Calculated properties

## amorphous multicomponent oxide with In, Ga and Zn cations in a mole ratio of 1:3:2, Zn atom (neighbours O at 1.91, 2.01 and 2.05 Å; H at 1.64 Å; nearest metal Ga at 3.00 Å; 1.64 Å from the defect) at an O vacancy with one H 2.1 Å away (charge -1; as H on metal; the missing O was bonded to 1 In, 1 Ga and 1 Zn; the metals nearest to the vacant site are Zn at 1.5 Å, Ga at 1.6 Å, In at 2.4 Å, Ga at 3.1 Å and Zn at 3.3 Å)
LAK ΔSCF on r2SCAN geometries results
remark: not checked against measurements; a learned potential made the glass; the structure isn't a minimum in HSE06; metals trap two of the electrons, and in HSE06 such forms are almost never as stable as charge +1; without the cell's charged background, about 0.2 eV higher per unit of positive charge
Zn 2p XPS binding energy shift vs. the mean over Zn atoms in the defect-free film: -0.33 eV

## Si0.5Ge0.5 grown pseudomorphically on Si(001), Ge atom (bonded to 1 Si at 2.41 Å and 2 Ge at 2.45 to 2.52 Å; 2.1 Å from the defect's centre; 6.2 Å into the Si0.5Ge0.5 from the interface) at a Si vacancy (charge -1; spin moment 1 μB; 4.9 Å into the Si0.5Ge0.5 from the interface) in a stack
PBEsol ΔSCF on HSE06 geometries results
remark: atoms' shifts narrowly missed their lab check; one small model of the interface
initial-state contribution to the Ge 2p core-level shift relative to the same atom without the defect: -0.48 eV
Ge 2p ΔBE, final-state part (with defect minus without, same atom): -0.18 eV

## silicon-I, chromium interstitial (Cr_i), total magnetization (μB): 5 for q = +1, 4 for q = 0
HSE06 + one-dimensional multiphonon theory results
remark: one charge would lose its carrier to a band; depends on the cell's size; such values missed their lab check badly, and real capture can be far faster
σn(T = 450 K) for direct multiphonon capture of an electron at a defect of charge +1: 2.9e-14 cm²

## antiparallel (AP) bilayer with SnS2 above ZrS2 in the sliding transition from initial AbC AcB to final AbC BaC stacking, atomic planes listed from the bottom, A/B/C for anions, layers strained to share one in-plane unit cell
optB86b-vdW results
remark: not checked against measurements
peak interlayer shear stress out of AbC AcB stacking: 393 MPa

## wurtzite aluminum nitride, silicon incorporated on the aluminum sublattice next to a nitrogen monovacancy (Si_Al–V_N), total magnetization (μB): 0 for q = 0, 1 for q = -1
DD-r2SCAN + one-dimensional multiphonon theory with HSE06 coupling results
remark: a lower electronic state was found; from an extrapolated curve; other routes probably dominate; such values missed their lab check badly, and real capture can be far faster
σn(T = 300 K) for direct multiphonon capture of an electron at a defect of charge 0: 4.7e-18 cm²

## amorphous In-Ga-Zn oxide (In:Ga:Zn = 5:1:6), O atom (bonded to 1 In, 1 Ga and 2 Zn; 2.96 Å from the defect) at interstitial H (charge +1; as a hydroxyl; nearest metals In at 2.4 Å, Zn at 2.5 Å, In at 2.6 Å, In at 2.7 Å and In at 3.0 Å)
HSE06 on r2SCAN geometries results
remark: such values missed their lab check; a learned potential made the glass
¹⁷O C_Q: -2.01 MHz

## a Si dangling bond (backed by three Si) near the interface of SiO2 on Si0.75Ge0.25(001) strained to Si, 0.8 Å into the Si0.75Ge0.25 from interface 2, total charge +1, reaction: Si-H → H in one of that atom's back bonds
r2SCAN meta-GGA results
remark: one path at one site in one model; the products have a lower arrangement; the same calculation in HSE06 missed its lab check
energy of the final state relative to the neutral passivated site alone and a hole at the valence-band edge of Si0.75Ge0.25: 1.81 eV

## non-crystalline ZrSiO4, one H2 molecule, at one cell's bottleneck, in a ring of 2 Zr, 3 Si and 5 O atoms, centred 1.96 Å from the nearest atom of the undisturbed glass, closest contact H to O 2.12 Å
r2SCAN+rVV10 results
remark: not checked against measurements; a learned potential made the glass
energy barrier for permeation from the gas phase to the highest saddle point on the most favourable path through the glass: 0.83 eV
diffusion barrier (highest point on the lowest-barrier path through the glass, relative to the lowest-energy site): 0.92 eV
zero-point energy (ZPE) correction to the energy barrier for permeation: 0.18 eV

## slab model of the monoclinic ZrO2 (001) surface (P21/c, free-standing, 6 cation layers), 2×1 cell, bare, 1 Hf_Zr per 54 Å² cell, dopants in the outermost cation layer
LDA on r2SCAN+rVV10 geometries results
remark: the same calculation in r2SCAN+rVV10 missed its lab check
segregation energy from the film's middle (negative if favorable): 0.066 eV per Hf

## Al3Ti in I4/mmm, free-standing 1.37 nm thick (112) film, D022 structure, 6 atomic layers, 300 K, current along [11-1]
PBEsol on rescaled r2SCAN geometries results
remark: not checked against measurements; functionals differ widely on its moments
ballistic conductance per width G/W at -0.2 eV relative to the Fermi level: 8.33 G₀/nm
ballistic conductance per width G/W at -0.1 eV relative to the Fermi level: 7.22 G₀/nm
ballistic conductance per width G/W at +0.1 eV relative to the Fermi level: 7.24 G₀/nm
ballistic conductance per width G/W at +0.2 eV relative to the Fermi level: 5.87 G₀/nm

## Pmc2₁ MgZnO2 with an Ga-for-Mg substitution level of 3.12% (6.6×10²⁰ cm⁻³), ordered alloy, periodically repeated neutral dopants, lattice constants fixed at the undoped r2SCAN values, no SOC
TASK on r2SCAN geometries results
remark: not checked against measurements
impurity scattering potential for electrons (rms matrix element times cell volume) at q = 0.56 Å⁻¹ and 0.78 eV from the conduction band edge: 140 eV Å³

## amorphous oxide of In and Ga in the atomic ratio 1:1, O atom (bonded to 2 In and 1 Ga; 2.60 Å from the defect) at interstitial H (charge -1; as H on metal; nearest metals Ga at 1.5 Å, In at 2.3 Å, Ga at 3.2 Å, In at 3.3 Å and Ga at 3.3 Å)
r2SCAN meta-GGA results
remark: not checked against measurements; a learned potential made the glass; usually not the lowest form at this charge; without the cell's charged background, about 0.2 eV higher per unit of positive charge; with the core hole its sign may differ
initial-state oxygen 1s core-electron binding energy minus its mean value in the film without defects: -0.01 eV
initial-state chemical shift of the O 1s XPS binding energy from the same atom's defect-free value: -0.02 eV